- diffusion of the pair of substitutional S and a vacancy on Rh sites along the Σ3 (111)[1-10] symmetric tilt grain boundary in CsCl-type RhAl: r2SCAN meta-GGA (remark: not checked against measurements) ΔE$_{seg}$ (reference: same defect in bulk RhAl, negative = segregation favored) -1.80 eV